Relaxed structures from a DFT study of the As vacancy at the Ga core of the Frank partial of vacancy type in GaAs (F-43m)

They can include metastable forms and reference structures, such as a clean host or a free molecule. Learned potentials proposed many of the starting structures, and made any amorphous part.

The defect in the dipole's cell (As307Ga308, charge -1), relaxed in r2SCAN:
615
Lattice="21.3215 -21.2769 -1.8854 20.0624 21.2769 1.9412 0 0 16.0337" pbc="T T T"
As 23.965 -11.869 0.044
Ga 26.284 -11.029 0.018
As 26.281 -8.573 0.017
Ga 21.685 -7.764 0.039
Ga 28.516 -7.581 0.006
As 33.057 -7.434 0.036
Ga 7.864 -6.642 0.044
Ga 35.269 -6.259 0.049
As 21.667 -5.328 0.034
As 28.481 -5.167 0.008
Ga 23.946 -4.54 0.017
As 7.915 -4.17 0.031
As 35.276 -3.734 0.048
Ga 10.278 -3.615 -0.033
Ga 3.353 -2.956 0.031
As 24.155 -2.128 0.028
As 3.498 -0.47 0.041
As 37.706 -0.357 0.049
As 19.103 -18.345 0.091
Ga 21.489 -17.579 0.092
As 21.58 -15.115 0.07
Ga 23.936 -14.331 0.055
Ga 16.934 -14.11 0.076
As 16.991 -11.645 0.068
Ga 19.336 -10.955 0.059
Ga 12.426 -10.407 0.078
As 19.365 -8.508 0.056
As 12.443 -7.95 0.088
Ga 14.812 -7.39 0.057
As 14.847 -4.957 0.06
Ga 17.195 -4.327 0.066
Ga 30.537 -3.885 0.055
Ga 37.634 -2.854 0.055
As 17.267 -1.909 0.096
Ga 19.592 -1.182 0.085
Ga 12.709 -0.592 0.098
As 26.474 0.817 0.151
Ga 14.961 2.119 0.221
Ga 26.589 -1.717 0.389
As 12.604 1.74 0.872
Ga 27.232 -4.027 1.788
Ga 9.468 7.594 1.785
As 7.359 6.197 1.935
As 14.095 7.659 1.924
As 9.523 10.056 1.877
As 16.31 11.024 1.95
Ga 11.681 11.355 1.912
Ga 27.457 -14.272 2.029
As 27.47 -11.768 2.032
Ga 22.81 -11.034 2.049
Ga 29.672 -10.576 2.013
As 22.833 -8.576 2.041
As 29.737 -8.105 2.029
Ga 25.142 -7.744 2.016
Ga 31.875 -6.736 2.04
As 25.117 -5.293 1.998
As 4.506 -3.836 2.033
Ga 6.895 -3.165 2.033
Ga 34.043 -2.929 2.042
As 7.175 -0.649 2.022
As 34.057 -0.311 2.045
Ga 4.814 0.321 2.02
As 4.968 2.824 2.008
As 32.143 3.441 2.027
Ga 7.376 3.617 2.015
Ga 34.524 4.014 2.026
As 25.32 4.303 2.034
As 18.545 4.518 2.05
Ga 27.649 4.915 2.037
Ga 20.837 5.291 2.036
As 34.641 6.504 2.015
As 27.724 7.35 2.013
As 20.85 7.733 1.999
Ga 30.101 7.853 2.012
Ga 23.168 8.461 2.006
Ga 16.342 8.583 1.965
As 30.122 10.314 2.001
As 23.191 10.909 1.987
Ga 25.528 11.598 1.993
Ga 18.616 11.862 1.967
As 25.562 14.048 1.979
As 18.638 14.318 1.956
Ga 20.978 15.1 1.968
As 21.046 17.561 1.959
As 22.679 -18.405 2.101
Ga 17.93 -17.494 2.094
As 25.117 -15.139 2.062
As 18.058 -15.014 2.079
Ga 20.418 -14.275 2.075
As 20.475 -11.811 2.063
As 13.546 -11.336 2.071
Ga 15.897 -10.715 2.072
As 15.922 -8.264 2.072
As 8.958 -7.569 2.055
Ga 18.27 -7.619 2.064
Ga 11.307 -6.963 2.063
As 18.299 -5.183 2.07
As 11.324 -4.478 2.068
Ga 20.616 -4.451 2.058
As 31.857 -4.227 2.061
Ga 13.734 -4.112 2.066
As 20.746 -2.02 2.073
As 13.716 -1.717 2.077
Ga 23.082 -1.281 2.061
Ga 16.098 -1.077 2.084
Ga 38.947 0.451 2.052
Ga 31.833 0.947 2.065
As 23.031 1.154 2.059
As 16.264 1.316 2.096
Ga 25.368 1.881 2.05
Ga 18.535 2.087 2.072
Ga 13.996 5.266 2.13
As 11.568 4.758 2.536
As 12.749 1.505 3.388
As 10.847 6.901 3.658
As 28.356 -4.965 3.865
Ga 29.176 -1.641 3.894
Ga 26.703 -1.268 3.931
Ga 12.899 8.29 3.904
As 12.89 10.723 3.921
As 15.147 14.25 3.94
As 17.501 17.596 3.948
As 19.968 20.875 3.948
Ga 26.269 -11.007 4.031
As 26.266 -8.543 4.027
As 12.448 -7.935 4.044
Ga 28.434 -7.403 3.954
As 33.062 -7.444 4.033
Ga 24.043 -4.501 4.032
Ga 30.448 -3.702 3.996
As 35.271 -3.735 4.044
Ga 3.354 -2.96 4.029
As 24.311 -2.079 4.039
As 3.502 -0.475 4
Ga 1.162 0.397 3.995
Ga 35.35 0.507 4.04
Ga 15.049 2.112 4.031
As 8.556 2.621 4.043
As 35.611 3.041 4.034
Ga 3.747 3.659 3.993
As 21.926 4.437 4.046
Ga 31.125 4.47 4.042
As 31.212 6.932 4.02
Ga 33.572 7.479 4.021
As 24.279 7.595 4.008
As 17.445 7.776 3.989
Ga 26.613 8.266 3.997
Ga 19.743 8.578 4.004
As 26.642 10.702 3.991
As 19.753 11.028 3.978
Ga 29.015 11.245 4.002
Ga 15.133 11.774 3.951
Ga 22.08 11.787 3.988
As 22.122 14.246 3.975
Ga 24.474 14.965 3.985
Ga 17.466 15.126 3.956
Ga 19.87 18.396 3.958
As 19.104 -18.345 4.101
Ga 21.49 -17.58 4.105
As 21.579 -15.116 4.082
Ga 23.934 -14.329 4.069
Ga 16.94 -14.106 4.082
As 23.959 -11.863 4.055
As 17.001 -11.638 4.073
Ga 19.347 -10.942 4.069
Ga 12.435 -10.391 4.06
As 19.387 -8.49 4.065
Ga 21.712 -7.736 4.053
Ga 14.813 -7.367 4.083
Ga 7.858 -6.638 4.06
Ga 35.269 -6.259 4.051
As 21.737 -5.29 4.056
As 14.841 -4.93 4.093
Ga 17.193 -4.322 4.075
As 7.901 -4.163 4.063
Ga 37.629 -2.854 4.061
As 17.267 -1.904 4.067
Ga 19.591 -1.175 4.055
Ga 12.714 -0.783 4.134
As 37.705 -0.357 4.054
Ga 8.25 0.117 4.147
As 30.475 0.45 4.053
As 26.401 1.119 4.103
As 19.582 1.257 4.096
Ga 21.89 2 4.051
As 28.739 4.135 4.065
As 15.175 4.505 4.089
Ga 24.24 5.156 4.052
Ga 17.44 5.342 4.051
Ga 10.269 -3.639 4.175
Ga 11.031 3.101 4.25
As 10.356 -1.219 4.814
Ga 28.608 1.847 4.806
Ga 9.552 7.357 5.779
As 9.59 9.911 5.821
Ga 29.689 -10.581 5.916
As 29.714 -8.081 5.933
As 7.347 6.162 5.894
As 13.998 7.528 5.936
Ga 11.682 11.338 5.918
Ga 27.492 -14.287 6.037
As 27.485 -11.775 6.02
Ga 25.144 -7.736 6.044
Ga 31.854 -6.711 6.003
As 25.159 -5.292 6.048
Ga 27.414 -4.324 6.033
As 31.814 -4.204 5.995
As 4.469 -3.852 6.042
Ga 34.03 -2.951 6.035
Ga 23.064 -1.267 6.016
As 34.109 -0.339 6.045
Ga 4.667 0.342 6.029
Ga 31.898 0.851 6.027
As 4.952 2.827 5.996
As 32.146 3.4 6.032
Ga 7.376 3.611 6.013
Ga 34.515 4.015 6.036
Ga 27.674 5.063 6.05
As 34.647 6.507 6.027
As 27.711 7.46 6.026
As 20.865 7.724 6.005
Ga 30.107 7.879 6.018
Ga 16.257 8.514 5.983
Ga 23.178 8.464 6.01
As 30.132 10.334 6.009
As 23.193 10.909 5.994
As 16.287 10.977 5.961
Ga 25.535 11.578 6.002
Ga 18.597 11.838 5.978
As 25.562 14.034 5.993
As 18.629 14.301 5.964
Ga 20.971 15.088 5.975
As 21.044 17.554 5.963
As 22.691 -18.403 6.112
Ga 17.928 -17.492 6.101
As 25.136 -15.137 6.069
As 18.057 -15.011 6.088
Ga 20.416 -14.273 6.083
As 20.475 -11.809 6.074
As 13.536 -11.315 6.078
Ga 22.809 -11.032 6.061
Ga 15.896 -10.726 6.077
As 22.839 -8.575 6.059
As 15.926 -8.281 6.074
As 8.972 -7.574 6.062
Ga 18.271 -7.621 6.07
Ga 11.357 -7.09 6.076
As 18.3 -5.186 6.073
As 11.411 -4.661 6.083
Ga 20.617 -4.452 6.056
Ga 13.747 -4.008 6.099
Ga 6.835 -3.167 6.064
As 20.723 -2.021 6.052
As 13.864 -1.563 6.141
Ga 16.218 -1.033 6.085
As 6.925 -0.634 6.082
Ga 38.956 0.449 6.058
As 22.957 1.16 6.065
As 16.067 1.37 6.136
Ga 25.237 1.897 6.081
Ga 18.405 2.103 6.082
As 25.35 4.33 6.054
As 18.517 4.53 6.076
Ga 13.905 5.079 6.076
Ga 20.821 5.28 6.05
As 27.729 -1.909 6.247
As 12.11 3.44 6.387
As 10.387 -1.183 7.342
Ga 28.614 1.828 7.281
As 10.703 6.88 7.83
Ga 12.834 8.213 7.93
As 12.874 10.673 7.924
As 15.14 14.244 7.944
Ga 26.286 -11.024 8.034
As 26.292 -8.57 8.036
Ga 28.536 -7.586 8.011
As 33.047 -7.431 8.007
As 28.534 -5.189 8.011
As 7.915 -4.17 8.048
As 35.268 -3.735 8.044
Ga 10.278 -3.614 7.984
Ga 3.352 -2.957 8.047
Ga 29.528 -1.705 8.012
Ga 8.336 0.213 7.961
Ga 1.161 0.399 8.033
As 30.528 0.491 8.045
As 8.586 2.831 8.041
As 35.612 3.04 8.039
Ga 3.768 3.661 8.001
As 28.735 4.122 8.035
Ga 31.123 4.473 8.022
Ga 24.235 5.184 8.037
As 31.21 6.935 8.021
Ga 33.568 7.494 8.024
As 24.274 7.614 8.029
As 17.454 7.775 7.986
Ga 26.613 8.268 8.049
Ga 19.751 8.574 8
As 26.64 10.703 8.021
As 19.753 11.023 7.985
Ga 29.011 11.246 8.012
Ga 15.113 11.759 7.953
Ga 22.08 11.775 8
As 22.113 14.234 7.984
Ga 24.46 14.953 7.991
Ga 17.461 15.124 7.962
As 17.504 17.596 7.951
Ga 19.876 18.399 7.964
As 19.993 20.878 7.955
As 19.103 -18.345 8.105
Ga 21.489 -17.578 8.107
As 21.581 -15.115 8.085
Ga 23.938 -14.33 8.071
Ga 16.941 -14.103 8.093
As 23.968 -11.868 8.059
As 16.998 -11.637 8.085
Ga 19.343 -10.946 8.078
Ga 12.428 -10.404 8.095
As 19.376 -8.497 8.076
As 12.445 -7.947 8.105
Ga 21.698 -7.749 8.064
Ga 14.814 -7.387 8.073
Ga 7.864 -6.643 8.062
Ga 35.261 -6.258 8.055
As 21.71 -5.306 8.065
As 14.85 -4.954 8.075
Ga 24.013 -4.539 8.052
Ga 17.198 -4.325 8.078
Ga 30.58 -3.845 8.081
Ga 37.628 -2.855 8.062
As 24.086 -2.106 8.079
As 17.269 -1.907 8.098
Ga 19.593 -1.177 8.069
Ga 26.332 -1.209 8.119
Ga 12.712 -0.591 8.111
As 3.498 -0.47 8.057
As 37.704 -0.358 8.062
Ga 35.347 0.506 8.057
As 26.404 1.167 8.09
As 19.575 1.254 8.061
Ga 21.874 2.004 8.068
As 21.931 4.44 8.053
As 15.118 4.524 8.122
Ga 17.398 5.343 8.087
Ga 14.968 2.119 8.237
Ga 10.728 4.375 8.155
As 12.609 1.742 8.885
Ga 9.465 7.61 9.776
As 7.36 6.203 9.943
As 14.094 7.663 9.938
As 9.513 10.076 9.851
Ga 11.677 11.361 9.906
Ga 27.458 -14.279 10.042
As 27.473 -11.78 10.045
Ga 29.687 -10.613 10.014
As 29.767 -8.159 10.025
Ga 25.151 -7.761 10.044
Ga 31.908 -6.794 10.045
As 25.154 -5.315 10.049
Ga 27.414 -4.381 10.014
As 4.505 -3.836 10.049
As 7.175 -0.648 10.038
Ga 4.814 0.322 10.035
Ga 31.861 0.983 10.045
As 4.969 2.826 10.023
As 32.153 3.468 10.042
Ga 7.376 3.621 10.028
Ga 34.535 4.025 10.041
As 34.648 6.514 10.03
As 27.726 7.351 10.037
As 20.852 7.731 10.021
Ga 30.102 7.86 10.028
Ga 23.172 8.452 10.041
Ga 16.343 8.583 9.981
As 30.123 10.319 10.018
As 23.192 10.903 10.013
As 16.308 11.025 9.965
Ga 25.528 11.596 10.015
Ga 18.615 11.86 9.984
As 25.562 14.046 9.999
As 18.636 14.317 9.971
Ga 20.977 15.098 9.984
As 21.044 17.56 9.974
As 22.678 -18.406 10.116
Ga 17.934 -17.494 10.109
As 25.117 -15.143 10.078
As 18.059 -15.014 10.096
Ga 20.42 -14.277 10.091
As 20.476 -11.814 10.081
As 13.542 -11.34 10.088
Ga 22.813 -11.04 10.066
Ga 15.894 -10.718 10.089
As 22.84 -8.585 10.063
As 15.918 -8.267 10.089
As 8.957 -7.572 10.073
Ga 18.265 -7.622 10.08
Ga 11.306 -6.965 10.08
As 18.293 -5.186 10.085
As 11.323 -4.478 10.085
Ga 20.609 -4.456 10.072
As 31.927 -4.302 10.051
Ga 13.731 -4.111 10.08
Ga 6.894 -3.164 10.05
Ga 34.067 -2.943 10.058
As 20.679 -2.02 10.087
As 27.717 -1.953 10.084
As 13.718 -1.715 10.091
Ga 22.98 -1.252 10.078
Ga 16.102 -1.075 10.094
As 34.063 -0.313 10.058
Ga 38.948 0.451 10.064
As 22.99 1.175 10.081
As 16.266 1.317 10.116
Ga 25.294 1.961 10.091
Ga 18.538 2.086 10.092
As 25.303 4.363 10.073
As 18.548 4.517 10.07
Ga 27.653 4.914 10.064
Ga 13.995 5.269 10.145
Ga 20.84 5.29 10.059
As 11.564 4.769 10.549
As 12.748 1.509 11.403
As 10.837 6.918 11.662
Ga 12.895 8.298 11.915
As 12.879 10.73 11.926
Ga 28.517 -7.587 12.021
As 28.526 -5.199 12.003
Ga 30.578 -3.875 12.029
Ga 3.352 -2.959 12.044
Ga 29.521 -1.727 11.999
Ga 26.353 -1.232 12.048
As 3.502 -0.474 12.015
Ga 1.161 0.396 12.011
Ga 35.36 0.508 12.048
Ga 15.048 2.113 12.05
As 35.616 3.042 12.048
Ga 3.747 3.656 12.009
As 31.206 6.93 12.037
Ga 33.569 7.475 12.037
As 17.442 7.776 12.007
Ga 26.613 8.257 12.023
Ga 19.74 8.577 12.025
As 26.641 10.695 12.013
As 19.75 11.027 11.996
Ga 29.013 11.242 12.021
Ga 15.126 11.774 11.964
Ga 22.078 11.787 12.008
As 22.12 14.247 11.992
As 15.139 14.251 11.95
Ga 24.473 14.966 12.003
Ga 17.46 15.127 11.97
As 17.497 17.596 11.959
Ga 19.867 18.396 11.971
As 19.968 20.874 11.963
As 19.104 -18.346 12.118
Ga 21.49 -17.584 12.122
As 21.578 -15.12 12.099
Ga 23.934 -14.339 12.086
Ga 16.939 -14.109 12.098
As 23.96 -11.875 12.073
As 16.996 -11.644 12.09
Ga 19.342 -10.951 12.085
Ga 26.274 -11.034 12.052
Ga 12.428 -10.401 12.078
As 26.281 -8.578 12.05
As 19.375 -8.502 12.081
As 12.441 -7.944 12.061
Ga 21.699 -7.755 12.069
As 33.074 -7.467 12.06
Ga 14.805 -7.374 12.099
Ga 7.857 -6.638 12.077
Ga 35.275 -6.265 12.072
As 21.711 -5.313 12.071
As 14.83 -4.935 12.107
Ga 24.018 -4.552 12.06
Ga 17.18 -4.327 12.087
As 7.901 -4.163 12.079
As 35.285 -3.739 12.066
Ga 37.639 -2.855 12.079
As 24.095 -2.119 12.076
As 17.247 -1.908 12.089
Ga 19.562 -1.173 12.087
As 37.712 -0.357 12.069
As 30.524 0.476 12.054
As 26.388 1.139 12.103
As 19.576 1.257 12.125
Ga 21.882 2.006 12.095
As 8.555 2.623 12.057
As 28.736 4.092 12.087
As 21.924 4.439 12.077
As 15.172 4.508 12.106
Ga 31.119 4.471 12.056
Ga 24.245 5.132 12.124
Ga 17.438 5.342 12.07
As 24.282 7.578 12.052
Ga 10.269 -3.639 12.192
Ga 12.717 -0.779 12.151
Ga 8.251 0.118 12.162
Ga 11.03 3.109 12.263
As 10.358 -1.219 12.831
Ga 28.608 1.798 12.851
Ga 9.555 7.347 13.797
As 9.592 9.894 13.842
As 7.347 6.157 13.91
Ga 11.686 11.317 13.942
As 27.487 -11.794 14.045
Ga 29.71 -10.642 13.972
As 29.76 -8.162 14.019
Ga 27.441 -4.391 14
As 27.743 -1.958 14.01
Ga 4.666 0.342 14.045
Ga 31.939 0.879 14.032
As 4.951 2.825 14.013
As 32.156 3.411 14.045
Ga 7.376 3.608 14.031
As 34.645 6.505 14.044
As 27.705 7.424 14.045
As 13.988 7.534 13.952
As 20.862 7.724 14.026
Ga 30.098 7.863 14.039
Ga 16.25 8.515 13.999
Ga 23.176 8.464 14.037
As 30.125 10.321 14.028
As 23.191 10.91 14.015
As 16.279 10.979 13.976
Ga 25.533 11.579 14.02
Ga 18.59 11.839 13.994
As 25.561 14.034 14.009
As 18.624 14.303 13.979
Ga 20.967 15.091 13.99
As 21.041 17.556 13.978
As 22.69 -18.405 14.13
Ga 17.93 -17.494 14.119
As 25.135 -15.143 14.088
As 18.055 -15.013 14.106
Ga 20.415 -14.277 14.1
Ga 27.493 -14.301 14.059
As 20.473 -11.814 14.09
As 13.525 -11.33 14.095
Ga 22.809 -11.039 14.076
Ga 15.886 -10.738 14.094
As 22.838 -8.583 14.071
As 15.913 -8.292 14.09
Ga 25.145 -7.745 14.051
As 8.97 -7.577 14.078
Ga 18.257 -7.633 14.085
Ga 11.355 -7.093 14.093
Ga 31.884 -6.768 14.051
As 25.157 -5.301 14.065
As 18.274 -5.199 14.085
As 11.409 -4.663 14.1
Ga 20.585 -4.467 14.068
As 31.878 -4.254 14.064
Ga 13.745 -4.009 14.116
As 4.468 -3.85 14.058
Ga 6.836 -3.166 14.08
Ga 34.066 -2.952 14.068
As 20.671 -2.037 14.093
Ga 22.99 -1.279 14.092
Ga 16.214 -1.034 14.114
As 6.926 -0.633 14.098
As 34.129 -0.338 14.061
Ga 38.956 0.449 14.077
As 22.959 1.143 14.1
Ga 18.401 2.102 14.111
Ga 34.526 4.017 14.052
As 25.365 4.222 14.112
As 18.513 4.53 14.097
Ga 27.668 5.019 14.075
Ga 13.9 5.084 14.091
Ga 20.817 5.279 14.079
As 13.861 -1.564 14.162
As 16.064 1.37 14.157
Ga 25.284 1.744 14.194
As 12.106 3.444 14.401
Ga 28.571 1.748 15.335
As 10.386 -1.183 15.359
Ga 29.562 -1.704 15.753
As 10.699 6.879 15.857
Ga 8.335 0.213 15.978
As 30.553 0.476 16.032
Ga 3.767 3.657 16.019
Ga 31.106 4.441 16.045
As 31.196 6.908 16.04
Ga 33.556 7.477 16.043
As 24.277 7.592 16.042
As 17.449 7.777 16.001
Ga 12.831 8.209 15.954
Ga 19.745 8.577 16.016
As 12.871 10.67 15.955
As 26.638 10.696 16.034
As 19.75 11.026 16
Ga 29.008 11.241 16.03
Ga 15.111 11.757 15.974
Ga 22.076 11.783 16.013
As 15.141 14.242 15.968
As 22.111 14.241 15.999
Ga 24.459 14.955 16.006
Ga 17.462 15.124 15.981
As 17.505 17.597 15.973
Ga 19.878 18.399 15.982
As 19.994 20.878 15.973
Ga 1.16 0.398 16.052
Ga 35.349 0.509 16.081
As 19.581 1.25 16.084
Ga 21.885 1.992 16.104
As 8.585 2.83 16.059
As 35.613 3.039 16.058
As 28.719 4.061 16.057
As 21.934 4.431 16.074
As 15.112 4.524 16.137
Ga 24.246 5.154 16.056
Ga 17.392 5.346 16.104
Ga 26.611 8.261 16.059
Ga 10.728 4.373 16.176
